Simulation summary

At the GW (G0W0@r2SCAN) level, SnSe5 (C2/m) shows a calculated band gap Eg of 0.81 eV.
At the r2SCAN meta-GGA level, C22H28MgN2O10 (P-1) shows a bandgap (r2SCAN, SOC not included) of 2.91 eV.
At the r2SCAN meta-GGA level, YZrPSe (R3m) shows an avg. Bader vol. (Y) of 16.2 Å^3, an avg. Bader vol. (Zr) of 14.4 Å^3, an avg. Bader vol. (P) of 26.1 Å^3 and an avg. Bader vol. (Se) of 29.2 Å^3.
At the r2SCAN meta-GGA level, Sr2Ag2NiO2Se2 (I4/mmm) shows an antiferromagnetic ordering temperature of 185 K, a magnetic transition temperature (MFA) of 443 K, a paramagnetic Curie–Weiss temperature of -391 K, a spin wave (SW) bandwidth WSW of 136 meV and a spin-wave velocity along the fastest direction of 57 km/s.
According to r2SCAN meta-GGA, Mg3AgSn2 (P4/mmm) has a real part of the dielectric constant at a wavelength of 633 nm of -23 and an imaginary part of the relative permittivity at 633 nm of 15.
According to r2SCAN+U+rVV10, RbPbCo2Br8 (R-3) has a formation enthalpy of -0.86 eV/atom.
According to r2SCAN with spin–orbit coupling, FeAu3 (P4/mmm) has a magnetic anisotropy constant K of 0.94 MJ/m³ and a magneto-crystalline anisotropy energy E_MCA of 0.38 meV per magnetic atom.
According to r2SCAN meta-GGA, TmMgSn (I4/mmm) has a R at λ = 450 nm of 44 %, a R at λ = 550 nm of 48 %, a R at λ = 633 nm of 44 % and a R at λ = 650 nm of 43 %.
At the r2SCAN meta-GGA level, Ba2NiPd3Sn4 (P-4m2) shows an interband ε2 at 0.5 eV of 54, an interband ε2 at 0.75 eV of 52, an interband ε2 at 1 eV of 30, an interband ε2 at 1.25 eV of 26, an interband ε2 at 1.5 eV of 18 and an interband ε2 at 2 eV of 11.
According to r2SCAN meta-GGA, VIrSi (P-6m2) has an average QTAIM charge of V of 1.19 e, an average QTAIM charge of Ir of -1.71 e and an average QTAIM charge of Si of 0.52 e.
According to r2SCAN shifted to the HSE06 gap, Cu6OF11 (P1) has a static index of refraction (electronic only) of 2.00, an ε∞ of 3.99, a n at 589 nm of 2.45, a birefringence Δn at long wavelengths of 0.273, a birefringence at 589 nm of 0.578 and a threshold energy for direct absorption of 1 per micrometer of 2.19 eV.
According to r2SCAN meta-GGA, AgCrTiS4 (I212121) has a B/G ratio of 3.29, a longitudinal sound velocity of 5.37 km/s, a vt of 2.50 km/s, a mean acoustic wave velocity of 2.81 km/s, a ΘD of 313 K and a minimal lattice thermal conductivity (k_min) of 0.80 W/(m·K).
According to r2SCAN meta-GGA, V3FeRu2 (Cmmm) has a DOS at EF of 0.77 per eV per atom.
At the r2SCAN+rVV10 level, RaAsH (R3m) shows a hole effective mass in the ab plane of 0.50 m_0 and a m*h,∥c of 0.58 m_0.
According to r2SCAN meta-GGA, La2GaAl7 (P4mm) has an avg. Bader vol. (La) of 23.8 Å^3, an avg. Bader vol. (Ga) of 28.5 Å^3 and an avg. Bader vol. (Al) of 19.1 Å^3.
According to r2SCAN+U, K3LiPu2O9 (P-3m1) has a K 3p orbital occupancy per atom of 6.0, a normalized first moment of the occupied K 3p projected density of states about the VBM of -11.44 eV, a Pu 6d orbital occupancy per atom of 1.7, a normalized first moment of the occupied Pu 6d projected density of states about the VBM of -3.29 eV, a Pu 5f orbital occupancy per atom of 4.7 and a normalized first moment of the occupied Pu 5f projected density of states about the VBM of -2.04 eV.